First-principles data

| Formula | Symmetry | System | Theory | Remark | Result |
|---|---|---|---|---|---|
| BFe4U | P6/mmm | - | PBEsol | doubtful | density 11.33 g/cm³; mean distance to the nearest neighbour 2.221 Å; lattice constant a 4.837 Å; lattice constant c 6.831 Å; mean distance from the Fe site to its first shell of neighbours 2.211 Å |
| Cr2Pd3Pt3 | Fmmm | spins alternating (001) planes | PBEsol | - | density 14.65 g/cm³; mean distance to the nearest neighbour 2.714 Å |